Crystal, Theory, Free energy of segregation to grain boundaries [eV], Segregation energy at the deepest site [eV], Volume added per dissolved atom [Å³]
Zr solute in Cu at 600 K, DFT (r2SCAN), -1.04, -1.22, 11.8